DFT results

formula; space group; method; mean atomic volume [Å³/atom]
V2Mo2O11; P1; r2SCAN+U; 13.2
Zn3GeP2Se2; Pm; r2SCAN+rVV10; 21.1
LiFeF4; P21/c; r2SCAN+U; 10.9
NaMgB4; P6/mmm; r2SCAN meta-GGA; 10.5